DFT results

PBEsol ΔSCF on r2SCAN+rVV10 geometries predicts that a surface Ga atom (bonded to 3 As, and to Cl of the adsorbate; 0.3 Å below the adsorbate-free surface's top heavy atom) beside the adsorbed product of the step TiCl4 → TiCl3* + Cl* on bare, unpassivated (110) GaAs (θ = 0.74 nm⁻²) (remark: its lab check passed, but had no case like this; the product may have lower forms) has a core-level Ga 2p3/2 binding-energy shift (relative to the substrate's own line) of 0.11 eV. PBEsol ΔSCF on r2SCAN+rVV10 geometries predicts that a surface Ga atom (bonded to 3 O, and to Cl of the adsorbate; level with the adsorbate-free surface's top heavy atom; one of 3 alike) beside reacted SiH2Cl2 (split into SiH2 (on O) and 2 × Cl (on Ga)) on bare β-Ga2O3(010) (coverage 0.73 per nm²) (remark: its lab check passed, but had no case like this; the surface is metastable, as it has a lower form; other products may be lower) has a core-level Ga 2p3/2 binding-energy shift (relative to the substrate's own line) of 0.67 eV. HSE06 ΔSCF on r2SCAN+rVV10 geometries predicts that a Ga atom (in C2H6Ga; bonded to 2 C, and to 2 O of the surface) of the adsorbed product of the step O-H* + GaMe3 → O-GaMe2* + CH4 on (-111)-oriented monoclinic HfO2 with a hydroxylated surface holding 2.3 terminal OH, 2.3 bridged OH and 2.3 H2O per square nanometre (θ = 0.76 nm⁻²) (remark: not checked against measurements; the product may have lower forms) has a core-level Ga 2p3/2 binding-energy shift (relative to Ga bonded to 3 C in gaseous GaMe3) of -1.27 eV. r2SCAN ΔSCF on r2SCAN+rVV10 geometries predicts that a surface Ga atom (bonded to 3 O, and to O of the adsorbate; 1.5 Å below the adsorbate-free surface's top heavy atom) beside the adsorbed product of the step O-Ta(NtBu)(NEt2)2* + H2O → O-Ta(NtBu)(NEt2)(OH)* + HNEt2 (earlier: Ta(NtBu)(NEt2)3 binds at O-H and loses NEt2 as HNEt2) on amorphous InGaZnO4 with 6.9 OH per nm² (coverage 0.86 per nm²) (remark: its lab check passed, but had no case like this; one small patch, and a learned potential made the glass; the surface is metastable, as it has a lower form; the product may have lower forms) has a core-level Ga 2p3/2 binding-energy shift (relative to the substrate's own line) of 0.54 eV, an initial-state part of the Ga 2p3/2 shift (relative to the substrate's own line) of 0.21 eV and a final-state (screening) part of the Ga 2p3/2 shift (relative to the substrate's own line) of 0.33 eV. HSE06 ΔSCF on r2SCAN+rVV10 geometries predicts that a surface Ga atom (bonded to 3 N, and to N of the adsorbate; level with the adsorbate-free surface's top heavy atom) beside intact adsorbed SiH3(NiPr2) on bare, unpassivated (10-10) GaN (θ = 1.01 nm⁻²) (remark: its lab check passed, but had no case like this; at best metastable, as a reacted form is lower) has a core-level Ga 2p3/2 binding-energy shift (relative to the substrate's own line) of 0.48 eV. r2SCAN ΔSCF on r2SCAN+rVV10 geometries predicts that a Ga atom (in CH4GaO; bonded to O and C, and to 2 O of the surface) of the adsorbed product of the step O-GaMe2* + H2O → O-GaMe(OH)* + CH4 (earlier: GaMe3 binds at O-H and loses Me as CH4) on hydroxylated wurtzite ZnO(0001) surface with 5.6 OH per nm² in bridge sites (θ = 0.92 nm⁻²) (remark: not checked against measurements; the slab has an unscreened polarization field; the product may have lower forms) has a core-level Ga 2p3/2 binding-energy shift (relative to Ga bonded to 3 C in gaseous GaMe3) of -2.88 eV, an initial-state part of the Ga 2p3/2 shift (relative to Ga bonded to 3 C in gaseous GaMe3) of -1.96 eV and a final-state (screening) part of the Ga 2p3/2 shift (relative to Ga bonded to 3 C in gaseous GaMe3) of -0.92 eV. r2SCAN ΔSCF on r2SCAN+rVV10 geometries gives a Ga atom (in C2H6Ga; bonded to 2 C, and to 2 F of the surface) of reacted GaMe3 (split into C2H6Ga (on Al and F) and CH3 (on Al)) on F-covered AlN(0001) (3 F per 4 topmost Al) (θ = 1.00 nm⁻²) (remark: not checked against measurements; the slab has an unscreened polarization field; other products may be lower) a core-level Ga 2p3/2 binding-energy shift (relative to Ga bonded to 3 C in gaseous GaMe3) of 1.26 eV, an initial-state part of the Ga 2p3/2 shift (relative to Ga bonded to 3 C in gaseous GaMe3) of 1.97 eV and a final-state (screening) part of the Ga 2p3/2 shift (relative to Ga bonded to 3 C in gaseous GaMe3) of -0.71 eV. RPBE ΔSCF on r2SCAN+rVV10 geometries gives a Ga atom (in C2H5Ga; bonded to C, and to 3 Ir of the surface) of reacted GaEt3 (split into C2H5Ga (on Ir) and 2 × C2H5 (on Ir)) on pristine Ir(111) (θ = 0.98 nm⁻²) (remark: not checked against measurements; other products may be lower) a core-level Ga 2p3/2 binding-energy shift (relative to Ga bonded to 3 C in gaseous GaEt3, after adding the adsorbate-free surface's work function) of -1.17 eV.